Simulation summary

Crystal, Symmetry, Case, Method, Remark, Result
C6H18SSi2, C2/c, at 8 GPa, EV93, doubtful, hole effective mass m_h* harmonically averaged over directions 3.075 m0
LaLiNiSi, F-43m, -, LDA, -, hole effective mass m_h* harmonically averaged over directions 1.004 m0
C4H12Br4FeAs, F-43m, at 3 GPa, mBEEF, -, hole effective mass m_h* harmonically averaged over directions 0.911 m0; maximum local spin moment 3.834 μ_B
paraelectric barium aluminum oxide, -, (0001)-plane biaxial strain: +1.2%, optPBE-vdW, doubtful, hole effective mass m_h* harmonically averaged over directions 2.921 m0
Br2GeLa2, P-3m1, -, rev-vdW-DF2, doubtful, hole effective mass m_h* harmonically averaged over directions 0.890 m0
AlFeH6Na, P312, "ε_biax = +1.5% in the (0001) plane, all other strains zero", PBEsol, doubtful, hole effective mass m_h* harmonically averaged over directions 7.648 m0
Rb2ScSbSe4, P2/m, -, SCAN, doubtful, hole effective mass m_h* harmonically averaged over directions 0.554 m0
NO2SiY, Imma, -, PBEsol, -, hole effective mass m_h* harmonically averaged over directions 0.587 m0
HgPbZn2S3Se, Cm, -, r2SCAN+rVV10, -, hole effective mass m_h* harmonically averaged over directions 0.500 m0
BiI6MgNa, P312, -, MN15-L, -, hole effective mass m_h* harmonically averaged over directions 1.210 m0
Al2InP3, C2/m, at 1 GPa, TM, doubtful, hole effective mass m_h* harmonically averaged over directions 0.370 m0
C19Cr2Fe3O19Sb2, P-1, -1% uniaxial strain along [010], r2SCAN+rVV10, doubtful, hole effective mass m_h* harmonically averaged over directions 4.054 m0
AlCLi, P63/mmc, -, PBEsol, doubtful, hole effective mass m_h* harmonically averaged over directions 0.651 m0
chalcopyrite magnesium silicon diphosphide, I-42d, "uniaxial [110] strain of -4.5%, laterally clamped", MS-B86bl, -, hole effective mass m_h* harmonically averaged over directions 0.414 m0
BiCsInNa, R3m, -, BEEF-vdW, -, hole effective mass m_h* harmonically averaged over directions 0.397 m0
HfPtS6Sn, P-31c, -, r2SCAN+rVV10, -, hole effective mass m_h* harmonically averaged over directions 1.325 m0; energy relative to the ordered P312 structure -0.511 meV per atom
FMgPSr, P4/nmm, -, r2SCAN+rVV10, doubtful, hole effective mass m_h* harmonically averaged over directions 0.654 m0
Mg2MnN3, P-1, -, r²SCAN, -, hole effective mass m_h* harmonically averaged over directions 2.294 m0; maximum local spin moment 1.405 μ_B
NbO10SbTa2, Pm, (010)-plane biaxial strain: +1.5%, rev-vdW-DF2, doubtful, hole effective mass m_h* harmonically averaged over directions 4.847 m0
At2Cl2Cs2Sn, I4/mmm, -, SCAN, -, hole effective mass m_h* harmonically averaged over directions 0.344 m0
Ag2Ba2HfSSe4, Cm, -, r²SCAN, -, hole effective mass m_h* harmonically averaged over directions 0.384 m0
C24H56BiI9N4, P-1, -1.5% uniaxial strain along [010], HLE16, -, hole effective mass m_h* harmonically averaged over directions 4.470 m0
C3H6S, P21/c, at 3 GPa, LDA, doubtful, hole effective mass m_h* harmonically averaged over directions 1.949 m0
GeHfMg2O6, R3, -, r²SCAN, doubtful, hole effective mass m_h* harmonically averaged over directions 1.685 m0
C20H10N2, P-1, at 4.5 GPa, r2SCAN+D4, doubtful, hole effective mass m_h* harmonically averaged over directions 2.129 m0
As2O6Ra, P-31m, uniaxially strained by +0.8% along [1-100], SOGGA, doubtful, hole effective mass m_h* harmonically averaged over directions 2.106 m0
AlH3, R-3c, at 15 GPa, WC, -, hole effective mass m_h* harmonically averaged over directions 0.642 m0
ordered Mg0.25Hg0.75Se0.25Te0.75, P3m1, -, AK13, doubtful: the gap is so narrow that the bands may be inverted, hole effective mass m_h* harmonically averaged over directions 0.134 m0
MgO4Sn3, P4mm, -, r2SCAN+rVV10, -, hole effective mass m_h* harmonically averaged over directions 1.534 m0
Ga4In2S3Se2Te, Cm, shear strain of +1.5% between the [010] and [001] directions, r2SCAN+D3(BJ), -, hole effective mass m_h* harmonically averaged over directions 0.830 m0; strain energy E_s 0.172 meV per atom; τ 0.146 GPa
α-cristobalite SiO2, P41212, +3% shear strain between [001] and [110], rSCAN, -, hole effective mass m_h* harmonically averaged over directions 1.877 m0; strain energy E_s 3.074 meV per atom; τ 2.285 GPa
O7SrTi3, P21/m, "uniaxial [100] strain of +2%, laterally clamped", PBEsol, -, hole effective mass m_h* harmonically averaged over directions 2.316 m0; strain energy E_s 2.692 meV per atom; uniaxial stress (tension positive) 3.855 GPa